DFT results

r2SCAN meta-GGA predicts that IrAl4 (C2/m) (wavelength: 633, thickness: 10) has a minimum plasma frequency over polarization directions of 3.58 eV, an ωp,mid/ωp,max (principal values) of 0.69, a R at 633 nm of 49 %, a plasmonic quality factor −ε1/ε2 at 633 nm of 0.00, a L* value of 75 and a CIELAB a* of 2.
r2SCAN meta-GGA gives Ca2AgO3 (C2/c) a computed Kane energy parameter of the lowest vertical band-to-band transition of 0.05 eV.
AMSET without the carriers' screening of phonons (r²SCAN's bands fitted to HSE06's, with spin-orbit coupling) predicts that Cd2Se3S (Pm) has a thermoelectric power from AMSET for 10¹⁹ holes/cm³ at 600 K of 425 uV/K, a polar optical phonon scattering rate of holes in the pure crystal at 600 K of 204.3 per ps and a relative contribution of polar optical phonons to hole scattering in the pure crystal at 600 K of 95 %.
Boltzmann equation in r²SCAN+rVV10 predicts that SbAsTe3 (C2/m) has a coherence fraction κC/(κP + κC) at room temperature from r2SCAN BTE calculations of 13.35 %, a lattice thermal conductivity anisotropy ratio κ_max/κ_min at room temperature (BTE, r2SCAN) of 3.61, a lattice thermal conductivity along the least conductive direction at room temperature (BTE, r2SCAN) of 0.49 W/mK, a mean relative phonon linewidth at room temperature (BTE, r2SCAN) of 3.25 % and a directionally averaged lattice thermal conductivity κL at room temperature from the r2SCAN phonon BTE of 1.06 W/mK.
r²SCAN+rVV10 predicts that SbS2 (P21/c) has a shear modulus G of 19 GPa and a Young modulus of 45 GPa.
r2SCAN meta-GGA predicts that FeSi-type OsSi (P213) has a shear modulus G of 88 GPa.
DFT (PBEsol) predicts that β-brass (CuZn) (Pm-3m) has a ρ(300 K) for 8 nm × 8 nm wire of 11.8 μΩ-cm.
r2SCAN meta-GGA gives Os4Ni2Sc3 (C2/m) a calculated density of 12.04 g cm⁻³, a ΔE vs. competing phases of 5 meV atom⁻¹, an atomization energy per atom of 6.43 eV per atom and a Fermi-level density of states of 0.59 per eV per atom.
r2SCAN meta-GGA predicts that Te8S (C2) has a heat of formation of 0.0 eV per atom.
r²SCANh predicts that Ga2MgSiAs4 (I-42m) has a heat of formation of -0.4 eV per atom.
r2SCAN meta-GGA gives the (100) surface of V2Mn5Co2Al3 (I4mm) an E_vac − EF of 4.7 eV.
r²SCAN+rVV10 predicts that In3CsTe4 (C2/c) has a magnetic moment per atom of 0.0 μB per atom.
r2SCAN meta-GGA gives Zr4ScC4O (I4/mmm) a heat of formation of -1.5 eV per atom.
r2SCAN meta-GGA predicts that SnKRbSi3As6 (C2/c) has a shear modulus G of 18 GPa and a Young modulus of 47 GPa.
r2SCAN meta-GGA gives AgY2KO4 (P-3m1) a heat of formation of -2.7 eV per atom.
r²SCAN, quasi-harmonic to first order gives Pt3CaO6 (Immm) a mean linear thermal expansion coefficient at room temperature from r2SCAN of 6.6 ppm/°C, a r2SCAN average linear TEC in the range 300–1000 K of 8.1 ppm/°C, a r2SCAN Grüneisen parameter γ at room temperature of 1.34 and an αV BT (300 K, r²SCAN) of 3.63 MPa/K.
r²SCAN+U predicts that V3Nb3O8 (Cm) has a bulk modulus B0 of 161 GPa.
DFT-LDA predicts that AuCu3Ti (Cm) has a calculated density of 11.24 g cm⁻³, a ΔE vs. competing phases of 22 meV atom⁻¹ and a Fermi-level density of states of 0.42 per eV per atom.
r2SCAN meta-GGA predicts that In2TlS4 (100) (Fd-3m) has a surface energy of 0.3 J/m^2.
the Bethe-Salpeter equation for an X-ray absorption spectrum (on r²SCAN's bands) gives Sr2Hf2O2F10 (C2/m) a Bethe–Salpeter O 1s photoabsorption cross section at the lowest-energy peak of 5.76 Mb.
r2SCAN meta-GGA gives Re2TlKO8 (I-4) a high-frequency dielectric constant of 3.11, a min. optical phonon freq. (Γ point) of 47 cm-1 and a highest phonon frequency at Γ with the non-analytical term correction of 992 cm-1.
the Bethe-Salpeter equation for an X-ray absorption spectrum (on r²SCAN's bands) predicts that SnTi3O8 (Immm) (remark: at one of O's 3 sites) has a Bethe–Salpeter O 1s photoabsorption cross section at the lowest-energy peak of 1.39 Mb.
r²SCAN+rVV10 gives NaInSeS (R3m) a heat of formation of -1.1 eV per atom.
r2SCAN meta-GGA predicts that the (100) surface of PbMoO4 (I41/amd) has a valence band maximum below the vacuum level of 7.4 eV.
r²SCAN+rVV10 gives HgAg2GeTe2S2 (C2) a bulk modulus B0 of 42 GPa.
r2SCAN meta-GGA gives Li3Na3As2 (P-3m1) a magnetic moment per atom of 0.0 μB per atom.
r²SCAN+rVV10 gives PtPaSe (P4/nmm) (remark: the magnetic order is undecided) a maximum local magnetic moment of 0.54 Bohr magnetons, a magnetic polarization J of 0.14 T, an absolute DOS spin polarization at EF of 47 % and an energy of the lowest non-ferromagnetic order relative to the ferromagnetic state of 2 meV per magnetic atom.
r²SCAN, from the Fermi surface gives PdNi2P (Cmcm) a mean plasma energy ħω_p of 4.37 eV.
r2SCAN meta-GGA gives Al3CuSiAs4Te (P1) a bulk modulus B0 of 73 GPa.
r2SCAN meta-GGA gives Re4Mg2Si5 (Ibam) a shear modulus G of 79 GPa and a Young modulus of 212 GPa.
r2SCAN meta-GGA gives ScBiS3 (P2_1/m) a magnetic moment per atom of 0.0 μB per atom.
r2SCAN meta-GGA predicts that SnFe8 (11-26) (R-3) has a surface energy of 2.2 J/m^2.